a (001)-oriented orthorhombic CdTlBr3 surface (Pnma) (22.8 Å slab) was studied in GGA-PBEsol, where its ionization energy equals 6.06 eV.

Within WC, a (110)-oriented chalcopyrite GaInSb2 surface (6.7 Å slab) is found to have an ionization energy of 4.59 eV.

Within LDA, a (100)-oriented monoclinic WHfBaN4 surface (P21/m) (10.8 Å slab) is found to have an ionization energy of 4.77 eV.

a (001)-oriented tetragonal Ca2AsH surface (P4/nmm) (8.1 Å slab) was studied in HSE03, where its ionization energy equals 3.29 eV.

Within HSE06+D3(BJ), a sheet of ZrS2Br2 (P-1) (2 layers) is found to have an ionization energy of 6.73 eV.

Within r²SCAN, a (110)-oriented monoclinic BiBaBO4 surface (C2/m) (9.5 Å slab) is found to have an ionization energy of 5.42 eV.

a (010)-oriented monoclinic Cd2Sr3P4 surface (C2/m) (8.6 Å slab) was studied in LDA, where its ionization energy equals 3.02 eV.

The (110) surface of Sr5N2S2 (C2/m) (13.4 Å film) was studied in HSE06, where its ionization energy equals 3.59 eV.

a (10-10)-oriented trigonal Pb3Se2Te surface (P-3m1) (11.4 Å slab) was studied in r²SCAN, where its ionization energy equals 5.04 eV.

Within HISS, the (100) surface of Cs4RuO4 (I4/m) (4.3 Å film) (remark: not the ground state) is found to have an ionization energy of 3.18 eV.

a (11-20)-oriented trigonal Zn3HgSe4 surface (P3m1) (6.1 Å slab) was studied in GGA-PBEsol, where its ionization energy equals 5.79 eV.

Within HSE06@PBE, a (11-20)-oriented rhombohedral SnGeSeTe surface (R3m) (10.5 Å slab) is found to have an ionization energy of 4.87 eV.

Within HSE06, a (100)-oriented tetragonal CrRb2Cl4 surface (I4/mmm) (9.9 Å slab) is found to have an ionization energy of 3.61 eV.

Within r²SCAN+rVV10, a (100)-oriented orthorhombic Ga2BN3 surface (Imm2) (8.8 Å slab) is found to have an ionization energy of 5.60 eV.

Within GGA-PBEsol, a (100)-oriented monoclinic Al5P2As3 surface (C2) (17.7 Å slab) is found to have an ionization energy of 4.86 eV.

Within r²SCAN, a neutral Te vacancy in a sheet of Mo2Se3Te (36-atom simulation cell) (remark: doubtful) is found to have an ionization energy of 5.64 eV.